DFT results

- polar orthorhombic (Pca21) Hf0.5Zr0.5O2 with Bi on 12.5% of the cation sites and compensating vacancies on 3.12% of the O sites, stress-free, one quasi-random Hf14Zr14Bi4O62 cell, single domain, axis 1 the long one and 3 along the polarization as counted from fluorite: DFT-LDA (remark: not checked against measurements) piezoelectric stress constant e33 -1.63 C m⁻², piezoelectric stress constant e31 -1.28 C m⁻², piezoelectric stress constant e32 -1.64 C m⁻², piezoelectric stress constant e15 -0.27 C m⁻², piezoelectric stress constant e24 0.73 C m⁻²
- a-In–Ga–Zn–O with cation ratio In:Ga:Zn = 3:1:2, In atom (bonded to 5 O; 3.98 Å from the defect) at an O vacancy (charge +2; the missing O was bonded to 2 In and 1 Zn; nearest metals Zn at 2.0 Å, In at 2.3 Å, In at 2.6 Å, Ga at 3.2 Å and Zn at 3.3 Å): r2SCAN meta-GGA (remark: not checked against measurements; a learned potential made the glass; without the cell's charged background, about 0.2 eV higher per unit of positive charge; with the core hole its sign may differ) In 1s binding energy shift in the initial-state approximation, relative to the In mean in the pristine film 0.03 eV, ΔEB(In 1s, initial state) with respect to the same site in the defect-free cell 0.26 eV
- single adatom of Ru on Co(0001) with one quarter of its top-layer sites taken by Pt: r2SCAN+rVV10 (remark: this method missed its lab check on metal adatoms; the added element's arrangement is assumed) Eb of the adatom relative to the free atom (negative = bound) -4.846 eV
- H-terminated Si(100)-(2×1), one H per surface dimer atom, reaction Si-H* + Si2Cl6 → Si-Si(SiCl3)Cl2* + HCl, 1.18 nm² cell, gas at 10 Pa: transition-state theory on ωB97M-V//r2SCAN+rVV10 (remark: r2SCAN+rVV10 missed its lab check on sticking probabilities; with estimated vibrations) log10 of the first-order rate constant for reaction of the adsorbed species, in s⁻¹, at 250 °C -6.9
- baddeleyite-type HfO2, Si replacing Hf adjacent to Ba replacing Hf (SiHf–BaHf), charge -2, C1 symmetry, local vibrational mode: the 2nd highest of 2, mainly a stretch of O-Si: RPBE at r2SCAN's lattice (remark: its lab check passed, but had no case like this) harmonic vibrational frequency 865 cm-1
- one Sb atom on free-standing pristine monolayer 1T-TiS2, where it lands: r2SCAN+rVV10 (remark: the spin state depends on the k-mesh) site-projected moment of Sb (Hirshfeld scheme) 0.02 μB, total spin moment of the cell 2.03 μB
- polar orthorhombic (Pca21) ZrO2 with Ba on 6.25% of the cation sites and compensating vacancies on 3.12% of the O sites, (111) film at -2% biaxial strain, one quasi-random Zr30Ba2O62 cell: DFT (PBEsol) (remark: not checked against measurements) average clamped static dielectric constant 28.3, out-of-plane static relative permittivity of the film, strain-clamped 32.1, ⟨ε∞⟩ 5.43, static dielectric constant along the long a axis at fixed strain 23.0, static dielectric constant along b at fixed strain 26.1, static dielectric tensor component ε33 at fixed strain, with 3 along the polar axis c 35.9
- hydroxylated β-Ga2O3(010) with a terminal-OH coverage of 5.8 per nm² and a bridging-OH coverage of 5.8 per nm², reaction OH* + MeSO3H → O3SMe* + H2O (surface group's replacement), 1.37 nm² cell: rev-vdW-DF2//r2SCAN+rVV10 (remark: not checked against measurements; no saddle was found; the barrier from the intact adsorbed state is unknown) overall reaction barrier, maximum energy rise from any state to a subsequent state, including product desorption 0.69 eV
- WOI4(ads) on Si-terminated WSi2(112), tetragonal phase: rev-vdW-DF2 (remark: the surface itself rearranges; some starts fell apart, so it may be short-lived) shortest adsorbate-to-substrate W–Si bond distance 2.48 Å, minimum W-W bond length between adsorbate and surface 3.23 Å, shortest adsorbate-to-substrate I–Si bond distance 2.58 Å, shortest adsorbate-to-substrate O–Si bond distance 1.71 Å, largest W-I bond length inside the adsorbate 3.03 Å, r(W–O) within the adsorbate 1.89 Å
- the reaction CH3CH2CH2* → CH3CHCH2* + H* on Si-terminated hexagonal MoSi2(10-11): harmonic transition-state theory on RPBE//rev-vdW-DF2 (remark: the surface itself rearranges; the barrier may be too low, as DFT didn't follow the whole path) log10(k1/s⁻¹), forward step, T = 200 °C -3.1, log10(k1/s⁻¹), forward step, T = 300 °C -0.4, log10(k1/s⁻¹), forward step, T = 400 °C 1.5, 300 °C reverse rate constant per site at unit coverages, log10(k/s⁻¹) -1.2
- atomic F adsorbed on Si-terminated C49-TiSi2(021) (axes a < c < b): r2SCAN+rVV10//rev-vdW-DF2 (remark: the same calculation in rev-vdW-DF2 missed its lab check) surface binding energy of the adsorbate, Eb (negative if bound) -5.14 eV, formation energy (reference species: HF(g), H2(g)) -1.47 eV
- gas-phase reaction Zn(C2H5)(dmap) → ZnH(C2H5) + CH3N(CH3)CH2C(CH3)O, dmap: 1-dimethylamino-2-propoxide: r2SCAN+rVV10//PBE0-D3(BJ) (remark: not checked against measurements) 298 K enthalpy of reaction 155.1 kJ/mol
- α-cristobalite SiO2(101) with OSiMe3 and OH coverages of 2.4 and 2.4 nm⁻², C atom (in C5H10O2; bonded to 3 H and C; one of 3 alike) of reacted tBuCOOH (turned into C6H13O2 (with CH3 from the slab, on Si)), coverage 0.61 per nm²: r2SCAN on r2SCAN+rVV10 geometries (remark: one of several forms of this termination; other products may be lower) ground-state QTAIM charge of C 0.00 e, net Bader charge of the core-ionized carbon atom, core-hole charge included -1.12 e, ΔN_Bader of the adsorbate (core-hole state minus ground state, overestimates charge transfer) 0.17, range of initial-state C 1s core-level shifts among like atoms (max − min) 0.07 eV
- fluorinated α-Al2O3 (0001) surface with an F coverage of 10.2 nm⁻², reaction Al(NMe2)* + F* + Ga(NMe2)3(g) → Al(NMe2)2* + GaF(NMe2)2(g) at a top Al atom (originally bonded to 3 F and 3 O), in a rebuilt form of the surface, 1.37 nm² cell: r2SCAN+rVV10 (remark: not checked against measurements; the starting site has a lower form; the surface has many rebuilt forms, and lower ones may exist) reaction energy of ligand uptake -0.17 eV
- the gas-phase dissociative ionization e⁻ + Sn(iPr)(NMe2)3 → Sn(NMe2)3⁺ + iPr + 2 e⁻: PBE0-D3(BJ)//ωB97X-D3(BJ) (remark: not checked against measurements) thermochemical threshold at 0 K 8.49 eV
- gas-phase ion-pair formation e⁻ + MeCH=NH → CH3CNH⁺ + H⁻ + e⁻, parent molecule: ethanimine: ωB97M-V//ωB97X-D3(BJ) (remark: not checked against measurements) thermochemical threshold at 0 K 9.44 eV